Calculated properties

- H/Si(110) surface, H-covered everywhere but the reaction site, reaction Si2H6(g) → Si2H5* + H* (dissociative adsorption) at two bonded surface atoms (bare Si and bare Si), surface cell area 1.25 nm²: transition-state theory on rev-vdW-DF2//r²SCAN+rVV10 (remark: r2SCAN+rVV10 missed its lab check on barriers) log10 of the rate constant in s⁻¹ from the adsorbed state at 800 °C 10.6, log10 of the rate constant in s⁻¹ from the adsorbed state at 1000 °C 10.8
- Si(001)-(2×1) with all other surface sites capped by H, reaction SiHCl3(g) → SiCl3* + H* (dissociative adsorption; SiCl3 goes to the Si atom and H to the Ge atom) at the two atoms of one dimer (bare Si and bare Ge), surface cell area 2.36 nm²: transition-state theory on rev-vdW-DF2//r²SCAN+rVV10 (remark: r2SCAN+rVV10 missed its lab check on barriers) log10 of the rate constant in s⁻¹ from the adsorbed state at 800 °C 8.8, log10 of the rate constant in s⁻¹ from the adsorbed state at 1000 °C 9.3
- hydroxylated α-cristobalite SiO2(101) with 4.9 single silanols per nm², reaction O-Hf(NEtMe)2(OH)* + H2O → O-Hf(NEtMe)(OH)2* + HNEtMe (co-reactant's ligand exchange; following O-H* + Hf(NEtMe)4 → O-Hf(NEtMe)3* + HNEtMe and then O-Hf(NEtMe)3* + H2O → O-Hf(NEtMe)2(OH)* + HNEtMe; the grafted Hf is bonded to one O and one OH of the surface), surface cell area 1.63 nm²: transition-state theory on rev-vdW-DF2//r²SCAN+rVV10 (remark: r2SCAN+rVV10 missed its lab check on barriers; a lower path may exist) log10 of the rate constant in s⁻¹ from the adsorbed state at 300 °C 8.1, log10 of the rate constant in s⁻¹ from the adsorbed state at 400 °C 8.7